Simulation summary

At the PBEsol level, phosphorus on the nitrogen site (site 5 of 5) in CHf6N7Zr2 (Pmmm) (site fraction 1/14) shows an energy of substitution of 3.4 eV.

According to HSE06, tin on the indium site (next to 2 As and 2 P) in ordered In0.8Al0.2P0.2As0.8 (I-4m2) (site fraction 1/12) (remark: doubtful: it includes the strain energy of another functional's geometry) has an energy of substitution of 1.5 eV.

At the PBEsol level, P substituting for S in a sheet of NbS2 (1 in 24) (remark: doubtful: the cells may differ in a second way, such as a distortion that only some of them made, so their differences needn't come from the stated change) shows an energy of substitution of 1.6 eV.

At the r2SCAN+rVV10 level, lead on the tin site in Bi2SnZn (I-42d) (site fraction 1/8) shows an energy of substitution of 0.3 eV.